Simulation summary

- clean MgO(100) surface, surface Mg atom (bonded to 5 O, and to Si of the adsorbate; 0.1 Å above the adsorbate-free surface's top heavy atom) beside the adsorbed product of the step Si2Cl6 → SiCl3* + SiCl3* (SiCl3 = trichlorosilyl), adsorbate coverage of 0.71 per nm²: r²SCAN+rVV10 (remark: the product may have lower forms) shortest Mg–O bond length 2.00 Å, maximum bond distance r_max(Mg–O) 2.42 Å, magnesium–silicon bond distance to the adsorbate 2.82 Å